Computed values

Crystal  Space group  Case  Theory  Remark  Result
the reaction 1/4 TiSi2(s) + Ti(CH3)Cl3(g) → 1/2 SiC(s) + 1/2 TiC(s) + 3/4 TiCl4(g) + 3/2 H2(g)  -  -  rev-vdW-DF2  this method missed its lab check, putting depositions too far uphill  reaction energy (electronic) -0.47 eV; reaction free energy ΔG(T = 200 °C, pi = 1 bar for each gas) -1.20 eV; reaction free energy ΔG(T = 300 °C, pi = 1 bar for each gas) -1.30 eV; reaction free energy ΔG(T = 400 °C, pi = 1 bar for each gas) -1.40 eV
wurtzite AlN with Sc on 25% of the cation sites  -  (0001) film at -3% biaxial strain, one quasi-random Al36Sc12N48 cell  DFT (PBEsol)  the same calculation in r2SCAN+rVV10 missed its lab check  high-frequency dielectric constant perpendicular to the c axis 5.18; high-frequency relative permittivity ε∞ along c 5.42
gas-phase dissociative ionization e⁻ + AlH2(NMe2) → AlH2 + NMe2⁺ + 2 e⁻  -  -  CCSD(T)//ωB97X-D3(BJ)  not checked against measurements; a ground state's spin is unsure; the ion is taken intact, though it has a lower isomer  thermochemical threshold Eth(0 K) 13.07 eV
a-InGaZnO4 at a low density of 5.53 g/cm³  -  Zn atom (bonded to 4 O; 3.21 Å from the defect) at an O vacancy holding two H (charge +2; as one H on metal and a hydroxyl; the missing O was bonded to 1 In, 1 Ga and 1 Zn; nearest metals Zn at 1.9 Å, In at 2.1 Å, Ga at 2.7 Å, Zn at 3.4 Å and Zn at 3.4 Å)  HSE06 on r2SCAN geometries  such values missed their lab check; a learned potential made the glass  ⁶⁷Zn quadrupolar coupling constant C_Q 7.0 MHz
gaseous PH2(NCO)  -  name: (isocyanato)phosphine  ωB97M-V without VV10//ωB97X-D3(BJ)  -  net dipole moment 2.16 D
Pd2Si  P-62m, hexagonal  interstitial Pd (Pd_i), most favourable hollow-site position identified, excluding dumbbell configurations  RPBE + dilute-defect thermodynamics  not checked against measurements; the crystal distorts easily, so it may depend on the cell  apparent defect formation energy at 300 °C, stoichiometric composition 0.70 eV; effective defect formation energy E_f,eff from the local Arrhenius slope of concentration at 300 °C, off-stoichiometric with 0.2 at.% excess Pd 0.21 eV; effective defect formation energy E_f,eff from the local Arrhenius slope of concentration at 300 °C, off-stoichiometric with 0.2 at.% excess Si 0.97 eV
the reaction Ru(cyclo[C(C(CH3)2)CHCHC(CH3)CHCH])* → Ru* + cyclo[C(C(CH3)2)CHCHC(CH3)CHCH]* on Ru(0001)  -  -  RPBE//rev-vdW-DF2  this method puts whole depositions too far uphill  ΔE_rxn (species adsorbed separately) -0.35 eV
CoCp2 adsorbed on bare Ti(0001)  -  coverage 0.84 per nm², intact  r2SCAN+rVV10  partly dissociated, with a bond stretched by over 18%; may include a change of the slab's magnetic state; the slab's magnetism is unchecked; the slab's magnetism is probably much exaggerated  change in surface work function due to the adsorbate -0.74 eV; adsorbate spin magnetic moment from Hirshfeld partitioning (absolute value) 0.34 μB
SiCl2 adsorbed on Si-terminated CoSi2(111) precovered with 10.8 O per nm²  -  1.12 nm² cell  rev-vdW-DF2  the surface itself rearranges; the layer rearranges into a lower form than its reference; an adsorbed state may be short-lived; the layer has a lower arrangement that the search missed; may include a further rebuilding of the surface  closest Cl(ads)–Si(surf) contact 2.21 Å; closest Si(ads)–Co(surf) contact 2.21 Å; minimum Si-Si bond length between adsorbate and surface 2.39 Å; r_max(Cl–Si), adsorbate-internal bonds 2.51 Å
β-Ga2O3  C2/m, monoclinic  C substitutional on O complexed with an O vacancy (C_O–V_O), charge +1, spin 1/2, on the O site with 3 Ga at a mean 1.91 Å and the O site with 4 Ga at a mean 2.01 Å, about Cs symmetry, nucleus: O with 4 Ga at 1.87 to 2.18 Å, 2.83 Å from the atom with the most spin, mean of 2 alike  r2SCAN on HSE06 geometries  this charge is never the stable one; the sign means little, as η is near 1  quadrupolar coupling constant χ of oxygen-17 2.92 MHz
amorphous indium gallium zinc oxide with an atomic ratio of In:Ga:Zn = 1:3:2  -  O atom (bonded to 3 In; to 2 In and 1 Zn without the defect; 2.00 Å from the defect) at an O vacancy (charge +2; the missing O was bonded to 2 In and 2 Zn; nearest metals In at 2.0 Å, In at 2.2 Å, Zn at 2.7 Å, Zn at 3.2 Å and Zn at 3.7 Å)  r2SCAN meta-GGA  not checked against measurements; a learned potential made the glass; without the cell's charged background, about 0.2 eV higher per unit of positive charge; with the core hole its sign may differ  initial-state chemical shift of the O 1s binding energy from its mean in the defect-free film 0.09 eV; defect-induced initial-state shift in the O 1s binding energy of the same atom 0.43 eV
Ti2N  P42/mnm, tetragonal  vacancy-mediated migration of Mn, replacing titanium, with a titanium-site vacancy as its partner  optB86b-vdW on r2SCAN geometries  -  local magnetic moment on Mn in the most stable configuration 1.85 μB
HfF4(100) with an extra HfF4 formula unit  -  reaction Hf* + 4 F* + 2 Hacac(g) → HfF2(acac)2(g) + 2 HF(g) at the added Hf atom (originally bonded to 6 F), 1.52 nm² surface cell  rev-vdW-DF2//r2SCAN+rVV10  r2SCAN+rVV10 missed its lab check on which materials etch  net reaction energy per atom removed 1.04 eV
single gas-phase pair of neutral W atoms  -  zero of energy at infinitely separated atoms, lowest electronic state obtained  scalar-relativistic ωB97M-V  not checked against measurements  energy relative to the separated atoms at R = 1 Å 263.0 eV
an extra Na atom in amorphous ZrSiO4  -  charge +1, Fermi level at mid-gap, mean over cells' lowest sites  DD-PBE0 on r2SCAN geometries  not checked against measurements; a learned potential made the glass  dissolution energy with respect to a free Na atom -3.92 eV
gas-phase dissociative ionization e⁻ + BMe2Cl → BMe2 + Cl⁺ + 2 e⁻  -  -  CCSD(T)//ωB97X-D3(BJ)  not checked against measurements  thermochemical threshold Eth(0 K) 18.23 eV
Al0.25Ga0.75N with Si3N4 films on its polar faces  -  N atom (bonded to 3 Ga at 1.86 to 1.88 Å; 4.0 Å from the defect's centre; 0.8 Å into the Al0.25Ga0.75N from the interface at the N face (000-1) of Al0.25Ga0.75N) at a Si dangling bond (backed by three N) (charge -1; 1.0 Å into the amorphous Si3N4 from the interface at the N face (000-1) of Al0.25Ga0.75N) in a stack  HSE06 ΔSCF  atoms' shifts narrowly missed their lab check; one small model of the interface  N 1s binding energy shift with respect to the same atom without the defect -0.39 eV
Pca2_1 Hf0.5Zr0.5O2 (100) slab in vacuum (4 cation layers)  -  polar axis: c, ordering: alternate Hf/Zr planes, surface substitution: O → 2 F, count on each face: 2 per 26 Å² cell  one-shot HSE06 on r2SCAN+rVV10 orbitals and geometries  this method missed its lab check; the k-mesh can miss a band edge  IE from the bulk valence band edge (P⁺ face) 10.15 eV; ionisation energy from the bulk band edge (polarisation's negative face) 10.19 eV
W (110), bare  -  reaction Hf(OiPr)4 → Hf(OiPr)3* + OiPr* (Hf(OiPr)4 = tetraisopropoxohafnium) at a full inhibitor layer of bis(dimethylamino)dimethylsilane (bound by SiMe2(NMe2)2 → SiC4H12N* + C2H6N*; 1.3 per nm²), 1.48 nm² supercell  optB88-vdW//r2SCAN+rVV10  not checked against measurements; the inhibitors move aside, over an unknown barrier  reaction energy with the products still adsorbed, referenced to the separated reactants 0.31 eV
single gas-phase pair of neutral Mg and Te atoms  -  zero of energy at infinitely separated atoms, lowest electronic state obtained  scalar-relativistic ωB97M-V  not checked against measurements  energy relative to the separated atoms at R = 0.6 Å 699.4 eV; energy relative to the separated atoms at R = 0.7 Å 435.8 eV; energy relative to the separated atoms at R = 0.8 Å 270.2 eV; energy relative to the separated atoms at R = 0.9 Å 167.8 eV; energy relative to the separated atoms at R = 1 Å 106.6 eV; energy relative to the separated atoms at R = 1.1 Å 69.74 eV
Pd(acac)2 precursor on hydroxylated α-Al2O3(0001) (bridging OH density 15.3 per nm²)  -  molecularly adsorbed at 0.73 per nm²  ωB97M-V//r2SCAN+rVV10  not checked against measurements  adsorption energy (negative if bound) -1.75 eV
the aqueous conversion of [Ta(C7H3NO4)(OH)3(H2O)] (pentagonal bipyramidal, singlet, ligand bound by 2 carboxyl O and 1 ring N) to [TaO(C7H3NO4)(OH)(H2O)] (octahedral, singlet, ligand bound by 2 carboxyl O and 1 ring N)  -  balanced by liquid water; ligand, in any protonation state: dipicolinate  ωB97M-V/SMD//B3LYP-D4 with no outer waters  not checked against measurements  standard Gibbs energy difference (products − reactants) at 25 °C 23.6 kJ mol⁻¹
non-crystalline SiO2 with 4.1 surface OH groups per square nanometer  -  reaction [C4H9O3P]H* + Mo(NtBu)2(NMe2)2 → [C4H9O3P]Mo(NtBu)2(NMe2)* + HNMe2 (Mo(NtBu)2(NMe2)2 = bis(tert-butylimido)bis(dimethylamido)molybdenum) at a full inhibitor layer of butylphosphonic acid (bound by BuPO3H2 + OH* → PC4H10O3* + H2O; 3.4 per nm²), 1.45 nm² slab cell, gas phase at 10 Pa  transition-state theory on ωB97M-V//r2SCAN+rVV10  not checked against measurements; from a constrained structure, not a true saddle; one patch of a glass that a learned potential made; the slab has a lower form; with estimated vibrations  decadic logarithm of the rate coefficient in s⁻¹ for reaction out of the adsorbed state at 250 °C 8.1; log10(k_−1/s⁻¹) for the reverse step at 250 °C 12.0; log10 of the reaction probability at 250 °C -2.4
amorphous indium gallium zinc oxide with an atomic ratio of In:Ga:Zn = 1:3:6  -  Ga atom (bonded to 4 O; 3.75 Å from the defect) at an O vacancy (charge +2; the missing O was bonded to 2 In, 1 Ga and 1 Zn; nearest metals In at 2.0 Å, Zn at 2.2 Å, Ga at 2.3 Å, In at 2.7 Å and Zn at 3.3 Å)  r2SCAN meta-GGA  such values missed their lab check; a learned potential made the glass; includes a lasting rearrangement of the glass  quadrupole interaction constant C_Q of the ⁷¹Ga nucleus 13.4 MHz; electric-field-gradient (EFG) asymmetry η 0.56